Calculated properties

[r²SCAN] rock-salt cerium monosulfide(110), 4.0 Å film: WF = 2.46 eV [lab value: CeS (phase not stated): work function 3.66 eV (1500 K, thermionic emission)]
[PBEsol] Pt2Mo-type VNi2(110) in Immm, no. 71, 10.2 Å film: WF = 4.99 eV